{"compound": "GaMn₃Ba₂GeAs₃", "space_group": "P1", "system": "(0 0 1) face", "method": "r2SCAN", "surface energy [J m-2]": 0.59}
{"compound": "Mg2CdB2", "space_group": "R-3m", "method": "r²SCAN+rVV10", "shear modulus [GPa]": 56, "Young modulus [GPa]": 139}
{"compound": "Sr6Sn2NF", "space_group": "Fm-3m", "method": "r²SCAN+rVV10", "average volume per atom [Å³/atom]": 28.0}
{"compound": "Bi₃LaGe₃Se₉S₃", "space_group": "R3c", "method": "HSE06", "calculated electronic band gap [eV]": 1.86}
{"compound": "W₃Mg₂O₈", "space_group": "P6₃mc", "system": "temperature: 300, mass of: Mg, mass: 65.4", "method": "Boltzmann equation in r²SCAN+U, with Mg's mass set to 65.4", "coherence fraction κC/κL at 300 K (r2SCAN+U, BTE, one element's mass changed) [%]": 1.24, "τ_4ph⁻¹/τ_tot⁻¹ of heat-carrying modes (300 K, BTE, r²SCAN+U, modified mass for one element) [%]": 1.9, "phonon MFP at 50% κL accumulation at 300 K from the r2SCAN+U BTE with the atomic mass of one element modified [nm]": 97.2, "r²SCAN+U phonon BTE thermal conductivity in the a direction at 300 K with a modified mass for one atomic species [W m-1 K-1]": 21.26, "lattice thermal conductivity along the b axis at 300 K (BTE, r2SCAN+U) with the atomic mass of one element modified [W m-1 K-1]": 21.26, "r²SCAN+U Boltzmann transport lattice thermal conductivity κ_lat along c at 300 K with one element assigned a different mass [W m-1 K-1]": 10.23}
{"compound": "PtNiO₃", "space_group": "P2₁/c", "system": "(0 0 1) face", "method": "r2SCAN", "surface energy [J m-2]": 1.42}
{"compound": "CdCN₂", "space_group": "P6₃/mmc", "system": "wavelength: 589", "method": "HSE06 with independent particles, at 589 nm", "real part of the refractive index at 589 nm from HSE06 bands (provided the direct gap exceeds the photon energy)": 2.04, "HSE06 birefringence at 589 nm (if below the direct band gap)": 0.718}
{"compound": "HgCd3Se4", "space_group": "Pmn21", "method": "r²SCAN+rVV10", "magnetization M [μB per atom]": 0.00}
{"compound": "Mn3Sb2S6", "space_group": "Cmc21", "method": "r²SCAN+rVV10", "shear modulus [GPa]": 21, "Young modulus [GPa]": 53}
{"compound": "MoV₇Nb₃Hf", "space_group": "R3m", "method": "r2SCAN", "formation energy [eV/atom]": -0.07}
{"compound": "Sr2MgOsO6", "space_group": "I4/m", "method": "r2SCAN", "formation energy [eV/atom]": -2.47}
{"compound": "VF₄", "space_group": "P2₁/c", "method": "r²SCAN+U+rVV10", "shear modulus [GPa]": 24, "Young modulus [GPa]": 57}
{"compound": "NaGaAs4", "space_group": "Pnma", "system": "gap: G0W0, wavelength: 589, thickness: 30", "method": "G0W0 from r²SCAN", "calculated G0W0 band gap to which the spectrum is shifted [eV]": 1.05, "calculated electronic energy gap Eg in the G0W0 approximation [eV]": 1.05}
{"compound": "Mg₃Li₁₂Si₄", "space_group": "I4̄3d", "method": "r2SCAN", "magnetization M [μB per atom]": 0.00}
{"compound": "Al₄Li₃AsS₆", "space_group": "R3", "method": "r2SCAN", "average volume per atom [Å³/atom]": 20.2}
{"compound": "SnGa₄S₄", "space_group": "Pa3̄", "method": "HSEsol", "calculated electronic band gap [eV]": 2.80}
{"compound": "Mg3Rh4Al", "space_group": "Im-3m", "method": "PBEsol", "magnetization M [μB per atom]": 0.00}
{"compound": "AuCu₂AgDy₄Sr₄Te₆Se₆", "space_group": "Pm", "method": "r²SCAN+rVV10", "aa component of the lattice thermal conductivity tensor at 300 K (BTE with r2SCAN force constants) [W m-1 K-1]": 0.41, "b-axis lattice thermal conductivity at 300 K from the Boltzmann transport equation with r2SCAN [W m-1 K-1]": 0.98, "lattice contribution to the c-axis thermal conductivity at 300 K from Boltzmann transport theory at the r2SCAN level [W m-1 K-1]": 0.70, "phonon mean free path at which the normalized cumulative κL reaches 0.5 (BTE with r2SCAN, T = 300 K) [nm]": 22.8, "mean κ_lat at 300 K with no phonon–isotope scattering (r2SCAN phonon BTE) [W m-1 K-1]": 0.70, "κL along the highest-κ direction at 300 K (r2SCAN, BTE) [W m-1 K-1]": 0.98}
{"compound": "Sr2MgSnO6", "space_group": "Fm-3m", "method": "r2SCAN", "current spin polarization P (majority minus minority) [%]": -100, "minimum plasma frequency over all directions [eV]": 2.28, "maximum plasma frequency over all directions [eV]": 2.28, "ρλ product [10⁻¹⁶ Ω m²]": 27.0, "best-axis ρλ product [10⁻¹⁶ Ω m²]": 27.0, "(ρλ)_max (worst axis) [10⁻¹⁶ Ω m²]": 27.0}
{"compound": "InNd₄K₃Te₈", "space_group": "R3̄m", "system": "temperature: 500", "method": "r²SCAN+rVV10", "κL along the highest-κ direction at 500 K (r2SCAN, BTE) [W m-1 K-1]": 0.89, "mean κ_lat at 500 K with no phonon–isotope scattering (r2SCAN phonon BTE) [W m-1 K-1]": 0.81, "four-phonon contribution to the total scattering rate of heat-carrying phonons at 500 K (BTE, r2SCAN) [%]": 25.9, "phonon mean free path at which the normalized cumulative κL reaches 0.5 (BTE with r2SCAN, T = 500 K) [nm]": 5.9, "aa component of the lattice thermal conductivity tensor at 500 K (BTE with r2SCAN force constants) [W m-1 K-1]": 0.89, "b-axis lattice thermal conductivity at 500 K from the Boltzmann transport equation with r2SCAN [W m-1 K-1]": 0.89}
{"compound": "TaPt2", "space_group": "Cmcm", "system": "(001) surface", "method": "r2SCAN", "surface energy [J m-2]": 1.96}
{"compound": "Ga₈CaSr₂", "space_group": "Immm", "method": "r2SCAN", "B0 [GPa]": 53}
{"compound": "Al₂B₅", "space_group": "C2/m", "method": "r2SCAN", "crystallographic density Dx [g/cm³]": 2.92, "E_hull (compound itself excluded from the hull) [meV atom⁻¹]": 24, "energy of cohesion [eV/atom]": 5.49, "N(EF) [per eV per atom]": 0.14}
{"compound": "Al₂Nb", "space_group": "I4/mmm", "method": "PBEsol", "calculated electronic band gap [eV]": 0.00}
{"compound": "Si₂B₂O₇", "space_group": "Pmn2₁", "method": "r2SCAN", "formation energy [eV/atom]": -2.71}
{"compound": "TiSr₈Sb", "space_group": "P4/nmm", "system": "wavelength: 555, thickness: 10", "method": "r2SCAN", "minimum ħω_p over polarizations [eV]": 0.27, "ratio of the two largest principal plasma energies (smaller/larger)": 1, "transparency bandwidth above the lowest plasmon energy [eV]": 0.00, "reflectivity R(λ = 555 nm) [%]": 60, "localized surface plasmon resonance quality factor −ε1/ε2 at 555 nm": 1.05, "color coordinate L*": 82}
{"compound": "β-PtI2", "space_group": "P21/c", "method": "strained cells' stresses (r²SCAN)", "input longitudinal modulus for the AMSET calculation [GPa]": 21}
{"compound": "Zr₇Al₂ZnN₁₁", "space_group": "Cm", "system": "wavelength: 555, thickness: 200", "method": "r²SCAN, for the best-conducting or the mean polarisation", "remark": "above a zero of ε1 at 0.42 eV that is too damped to count", "energy of the lowest-lying plasmon mode for the most conducting or the mean polarization [eV]": 15.61}
{"compound": "Bi₃LuSr₃", "space_group": "P2₁3", "system": "temperature: 600, bands: hse06, carriers: holes, doping: 19", "method": "strained cells' levels (r²SCAN, without spin-orbit coupling)", "DP constant for holes [eV]": 0.6}
{"compound": "NiGe2SiO7", "space_group": "P21", "method": "r²SCAN+U", "remark": "the magnetic order is undecided", "site magnetic moment (max.) [μ_B]": 1.71, "μ0M [T]": 0.20, "energy advantage of parallel spin alignment over the best alternative arrangement [meV per magnetic atom]": -0.4}
{"compound": "Sn₃TiLu₄O₁₄", "space_group": "R3̄m", "method": "r2SCAN", "formation energy [eV/atom]": -2.99}
{"compound": "B1 MgS", "system": "temperature: 300, grain: 20", "method": "Boltzmann equation in PET-MAD, on a structure that the potential relaxed and DFT didn't", "wave-like tunneling fraction of κL at 300 K from the Boltzmann transport equation with a machine learning potential [%]": 1.00, "four-phonon scattering rate normalized to the total rate for heat-carrying phonons at 300 K (BTE with MLP force constants) [%]": 20.1, "thermal-conductivity-weighted median phonon mean free path at 300 K from the BTE with a machine-learning interatomic potential [nm]": 21.0, "a-axis lattice thermal conductivity at 300 K (BTE, machine-learned potential) [W m-1 K-1]": 18.01, "bb component of the lattice thermal conductivity tensor at 300 K (BTE with MLIP force constants) [W m-1 K-1]": 18.01, "c-axis lattice thermal conductivity at 300 K from the Boltzmann transport equation with a machine-learned potential [W m-1 K-1]": 18.01}